DFT results

VTiNbS₆ in R3, rhombohedral; optB88-vdW; average DOS within approximately ±0.2 eV of the Fermi level 0.540 states/eV per atom; DOS spin polarization near EF 33.61 %; max. atomic spin moment ms 0.920 μ_B
Sn₂GeSiO₈ in I4̄, tetragonal; SevenNet-0 (machine-learned potential); elastic tensor component C44 25.45 GPa; ν_VRH 0.389; aggregate compressional wave velocity VP 6.206 km s⁻¹; polycrystalline transverse sound velocity 2.646 km s⁻¹; elastic Debye temperature θD 407.0 K
Cu2VGaO4 in P-6m2; r2SCAN; magnetization M 0.2 μB/atom
Ni₃In₂Bi in P6/mmm, hexagonal, under biaxial strain of +1.5% in the (0001) plane; PBEsol; theoretical energy gap 0.0 eV
Sr6FeCoC8 in P-1; r2SCAN (remark: doubtful); mean atomic volume 18 Å^3/atom
V₄W₃ in I4/mmm, tetragonal, +3.6% shear deformation between [110] and [001]; N12; average DOS within approximately ±0.2 eV of the Fermi level 1.002 states/eV per atom
TiNbO₄ in I4̄m2, tetragonal, +2.25% shear deformation between [100] and [001]; r2SCAN; average DOS within approximately ±0.2 eV of the Fermi level 0.386 states/eV per atom; DOS spin polarization near EF 78.08 %; max. atomic spin moment ms 0.516 μ_B; E_strain -0.189 meV atom⁻¹; stress in shear 0.009 GPa
MgY2O4 in Cmce; LAK (remark: doubtful); harmonic mean of the directional hole effective masses 1.769 m_0
bis(methylammonium) hexafluorosilicate in C2/c, monoclinic, 3 GPa; LDA; theoretical energy gap 7.0 eV
Cr4Mo3 in C2/m; r2SCAN; d_min(Mo–first shell) 2.561 Å; longest Mo bond length in the first coordination shell 3.002 Å
Ge₅C₃ in P4̄3m, cubic; r2SCAN; crystallographic density Dx 5.755 g/cm³; avg. NN distance rNN 2.085 Å; unit cell dimension a 4.866 Å; C-site bond length averaged over the 4 nearest neighbours 2.060 Å
Sc₆ZnTe₂ in P6̄2m, hexagonal; r2SCAN; mean atomic volume 22 Å^3/atom
Hf4CO in Pmmm; MS-B86bl; average DOS within approximately ±0.4 eV of the Fermi level 0.443 states/eV per atom
barium titanium selenide in P3m1, trigonal, +1.5% shear deformation between [0001] and [112̄0]; PBEsol; lowest q = 0 optical phonon frequency ν_opt (minus sign if imaginary) 77.52 1/cm
RbNa₂Ag₃P₂ in R3̄m, rhombohedral; PBEsol+D3; mean atomic volume 23 Å^3/atom
SnMoS₂Se₂ in Pm, monoclinic, 4 GPa; r²SCAN+rVV10; unit cell dimension a 5.459 Å; b-axis length 3.475 Å; c 6.570 Å; crystallographic density Dx 5.823 g/cm³; avg. NN distance rNN 2.468 Å; d_min(S–first shell) 2.287 Å
C₁₂H₁₆Cl₂AuN₄O₂ in P1̄, triclinic, (001) plane strained biaxially by +1.6%, remaining dimensions unchanged; r²SCAN+D3(BJ); E_strain 0.426 meV atom⁻¹; average of the two in-plane principal stresses (tension taken as positive) 0.386 GPa
Ni₂AuSn in Amm2, orthorhombic; SCAN (remark: doubtful: it includes the strain energy of another functional's geometry); formation energy per atom 0.0 eV atom⁻¹
PtCoAl in P6₃/mmc, hexagonal; LDA; magnetization M 0.1 μB/atom
molybdenum oxide dibromide in C2/m, monoclinic; rev-vdW-DF2; theoretical energy gap 0.0 eV
strontium fluorotitanate in R3̄m, rhombohedral; HSE06; theoretical direct band gap 6.690 eV
SiSn in P6₃/mmc, hexagonal; SCAN (remark: doubtful: it includes the strain energy of another functional's geometry); energy relative to the P3m1 phase 349.8 meV atom⁻¹
C₁₈H₈N₄O₂ in C2/m, monoclinic, 1 GPa; r²SCAN+D3(BJ) (remark: without LO-TO splitting); top zone-centre optical mode 3194 1/cm
BaRu₂SbP in I4mm, tetragonal, with the lattice vectors of BaRu₂AsP; PET-OMAD-S (machine-learned potential); G_VRH 44.55 GPa; E_VRH 116.8 GPa; elastic tensor component C11 185.6 GPa; elastic tensor component C12 96.38 GPa; elastic tensor component C13 90.04 GPa; elastic tensor component C33 93.34 GPa